DFT results

formula	symmetry	method	bulk modulus [GPa]
monoclinic HfNF	P2₁/c, No. 14	r²SCAN	156